Computed values

half-Heusler LuPdBi was studied in r²SCAN, where its V/N equals 24.0 Å^3/atom.

Within r²SCAN, cubic NaIrS (No. 198) is found to have a V/N of 19.3 Å^3/atom.

Within r²SCAN, Rb2Th2P3F (R-3m) is found to have a V/N of 28.1 Å^3/atom.

hexagonal NaCu₅S₃ (No. 182) was studied in r²SCAN, where its V/N equals 16.1 Å^3/atom.

Within r²SCAN, tetragonal CaAl₂Se₄ (No. 125) is found to have a V/N of 25.3 Å^3/atom.

Within r2SCAN+rVV10, RbNbB6O12 (R-3c) is found to have a V/N of 11.4 Å^3/atom.

CsBr2F (P4mm) was studied in r2SCAN+rVV10, where its V/N equals 32.1 Å^3/atom.

Within r2SCAN+rVV10, Zr2SnO6 (C2/m) is found to have a V/N of 12.4 Å^3/atom.